First-principles data

According to r2SCAN with semicore states, an O atom (bonded to 1 In, 1 Ga and 1 Zn at 1.85 to 2.08 Å) (the higher in coupling of 2 such) in amorphous In-Ga-Zn oxide (In:Ga:Zn = 3:1:2) (defect-free, quenched sample 6) (remark: such values missed their lab check; a learned potential made the glass) has a quadrupole coupling C_Q of ¹⁷O of 5.11 MHz.
At the LAK on r2SCAN geometries level, an O atom (bonded to 1 In, 1 Ga and 1 Zn; 2.79 Å from the defect) at an O vacancy holding two H (charge +2; as one H on metal and a hydroxyl; the missing O was bonded to 1 In, 1 Ga and 2 Zn; nearest metals Ga at 1.9 Å, Zn at 2.1 Å, Zn at 2.5 Å, In at 2.6 Å and Ga at 3.5 Å) in a-InGaZnO4 (cooling rate 3 K/ps) (remark: such values missed their lab check; a learned potential made the glass; includes a lasting rearrangement of the glass) shows a quadrupole coupling C_Q of ¹⁷O of 4.87 MHz.
According to LAK on r2SCAN geometries, an O atom (bonded to 2 In and 2 Zn at 1.86 to 2.17 Å) in amorphous In-Ga-Zn oxide (In:Ga:Zn = 1:1:2) (defect-free, quenched sample 4) (remark: such values missed their lab check; a learned potential made the glass) has a quadrupole coupling C_Q of ¹⁷O of 1.79 MHz.
According to HSE06 on r2SCAN geometries, an O atom (neighbours Ga at 1.80 Å (which has 4 O), Ga at 1.92 Å (5 O), In at 2.11 Å (5 O); 3.92 Å from the defect) at interstitial H (charge -1; as H on metal; nearest metals In at 1.8 Å, Zn at 2.1 Å, In at 2.6 Å, Zn at 2.8 Å and In at 3.0 Å) in amorphous In-Ga-Zn oxide (In:Ga:Zn = 4:1:1) (remark: such values missed their lab check; a learned potential made the glass; usually not the lowest form at this charge; the sign means little, as η is near 1) has a quadrupole coupling C_Q of ¹⁷O of 5.03 MHz and a field-gradient asymmetry η of 0.91.
According to LAK on r2SCAN geometries, an O atom (bonded to 1 In and 3 Zn; 3.47 Å from the defect) at interstitial H (charge -1; as H on metal; nearest metals Zn at 1.6 Å, Zn at 1.8 Å, In at 2.9 Å, Zn at 3.0 Å and In at 3.3 Å) in amorphous In-Ga-Zn oxide (In:Ga:Zn = 1:1:4) (remark: such values missed their lab check; a learned potential made the glass; usually not the lowest form at this charge) has a quadrupole coupling C_Q of ¹⁷O of -3.79 MHz.
According to LAK on r2SCAN geometries, an O atom (bonded to 2 Ga and 2 Zn; 2.93 Å from the defect) at interstitial H (charge +1; as a hydroxyl; nearest metals Zn at 2.3 Å, Zn at 2.3 Å, In at 2.6 Å, Ga at 2.8 Å and In at 3.0 Å) in non-crystalline In–Ga–Zn oxide with [In]:[Ga]:[Zn] = 2:1:1 (remark: such values missed their lab check; a learned potential made the glass) has a quadrupole coupling C_Q of ¹⁷O of -2.23 MHz.
At the HSE06 on r2SCAN geometries level, an O atom (bonded to 3 In; 3.71 Å from the defect) at interstitial H (charge -1; as a hydroxyl; nearest metals In at 2.7 Å, In at 2.7 Å, In at 2.7 Å, In at 2.8 Å and In at 2.9 Å) in amorphous In-Ga oxide (In:Ga = 3:1) (remark: such values missed their lab check; a learned potential made the glass; it may ionize in a larger cell; metals trap two of the electrons, and in HSE06 such forms are almost never as stable as charge +1) shows a quadrupole coupling C_Q of ¹⁷O of 5.13 MHz.
According to r²SCAN, an O atom (bonded to 3 In and 1 Zn; 3.23 Å from the defect) at an O vacancy (charge +2; the missing O was bonded to 3 In; nearest metals In at 2.1 Å, In at 2.2 Å, In at 2.3 Å, In at 3.2 Å and In at 3.3 Å) in non-crystalline In–Ga–Zn oxide with [In]:[Ga]:[Zn] = 3:1:1 (remark: such values missed their lab check; a learned potential made the glass) has a quadrupole coupling C_Q of ¹⁷O of -1.63 MHz and a field-gradient asymmetry η of 0.64.
At the r²SCAN level, an O atom (of a hydroxyl; neighbours Zn at 1.98 Å (which has 5 O), Zn at 2.11 Å (4 O), In at 2.28 Å (5 O); H at 0.994 Å; 0.99 Å from the defect) at an O vacancy holding two H (charge +2; as one H on metal and a hydroxyl; the missing O was bonded to 2 In, 1 Ga and 1 Zn; nearest metals In at 2.1 Å, Zn at 2.2 Å, In at 2.2 Å, Ga at 2.4 Å and Ga at 3.7 Å) in non-crystalline In–Ga–Zn oxide with [In]:[Ga]:[Zn] = 10:1:1 (remark: such values missed their lab check; a learned potential made the glass) shows a quadrupole coupling C_Q of ¹⁷O of -5.02 MHz and a field-gradient asymmetry η of 0.76.
At the HSE06 on r2SCAN geometries level, an O atom (bonded to 1 In and 2 Ga; 2.53 Å from the defect) at interstitial H (charge -1; as H on metal; nearest metals Ga at 1.5 Å, Ga at 2.7 Å, In at 2.8 Å, Ga at 3.0 Å and Ga at 3.0 Å) in non-crystalline In–Ga–Zn oxide with [In]:[Ga]:[Zn] = 1:2:1 (remark: such values missed their lab check; a learned potential made the glass; usually not the lowest form at this charge; includes a lasting rearrangement of the glass) shows a quadrupole coupling C_Q of ¹⁷O of 6.82 MHz.
According to LAK on r2SCAN geometries, an O atom (bonded to 4 Ga; 3.01 Å from the defect) at interstitial H (charge -1; as H on metal; nearest metals Ga at 1.5 Å, Ga at 2.7 Å, Ga at 2.9 Å, Ga at 3.1 Å and Ga at 3.4 Å) in amorphous Ga2O3 (remark: such values missed their lab check; a learned potential made the glass; usually not the lowest form at this charge) has a quadrupole coupling C_Q of ¹⁷O of -1.82 MHz.
At the r²SCAN level, an O atom (bonded to 3 In and 1 Zn at 2.02 to 2.31 Å) in non-crystalline In–Ga–Zn oxide with [In]:[Ga]:[Zn] = 5:1:3 (defect-free, quenched sample 3) (remark: such values missed their lab check; a learned potential made the glass) shows a quadrupole coupling C_Q of ¹⁷O of 3.21 MHz and a field-gradient asymmetry η of 0.63.
According to HSE06 on r2SCAN geometries, an O atom (bonded to 3 In at 2.03 to 2.11 Å) in amorphous-phase In2O3 (defect-free, quenched sample 3) (remark: such values missed their lab check; a learned potential made the glass) has a quadrupole coupling C_Q of ¹⁷O of 5.81 MHz.
According to HSE06 on r2SCAN geometries, an O atom (bonded to 3 In and 1 Zn; to 4 In and 1 Zn without the defect; 3.99 Å from the defect) at an O vacancy (charge 0; the missing O was bonded to 3 In; nearest metals In at 1.7 Å, In at 1.8 Å, In at 2.8 Å, In at 3.3 Å and In at 3.7 Å) in a-InZnO (In:Zn = 2:1) (remark: such values missed their lab check; a learned potential made the glass) has a quadrupole coupling C_Q of ¹⁷O of 2.60 MHz.